[r2SCAN+rVV10] RbKBr2 (R-3m): E_hull = 4 meV per atom, cohesive energy = 3.16 eV/atom, density = 3.15 g/cm^3
[r2SCAN] CoFe3 (Cmme): mean atoms-in-molecules (AIM) charge on Fe = 0.02 e, mean atoms-in-molecules (AIM) charge on Co = -0.07 e
[r2SCAN] Sr2Ag4Zn3Ga (P-4m2): mean atoms-in-molecules (AIM) charge on Sr = 1.42 e, mean atoms-in-molecules (AIM) charge on Ag = -0.66 e, mean atoms-in-molecules (AIM) charge on Zn = -0.03 e, mean atoms-in-molecules (AIM) charge on Ga = -0.10 e
[r2SCAN] Lu2Mo3O12 (P-421m): mean atoms-in-molecules (AIM) charge on Lu = 2.32 e, mean atoms-in-molecules (AIM) charge on Mo = 2.76 e, mean atoms-in-molecules (AIM) charge on O = -1.08 e